| Crystal | Symmetry | System | Theory | Remark | Oxygen-17 hyperfine interaction tensor eigenvalue closest to zero [MHz] | Oxygen-17 hyperfine interaction tensor eigenvalue with the middle absolute value [MHz] | Oxygen-17 hyperfine interaction tensor eigenvalue farthest from zero [MHz] | Core spin-polarisation contribution to A_iso(¹⁷O) [MHz] |
|---|---|---|---|---|---|---|---|---|
| α-quartz silicon(IV) oxide | P3_221, no. 154 | F–Ge defect pair (F_{O}–Ge_{Si}), charge 0, spin 1/2, about C1 symmetry, nucleus: O with 2 Si at 1.62 Å, 3.24 Å from the atom with the most spin | HSE06 | - | -8.46 | -8.50 | -14.4 | 1.23 |
| monoclinic hafnium(IV) oxide | P2_1/c, no. 14 | Al–F defect pair (Al_{Hf}–F_{O}), charge +1, spin 1/2, on the O site with 3 Hf at a mean 2.08 Å, about C1 symmetry, nucleus: O with 3 Hf at 2.05 to 2.15 Å, 2.67 Å from the atom with the most spin | HSE06 | a lower, rearranged state exists | 1.22 | 1.52 | -32.2 | 9.36 |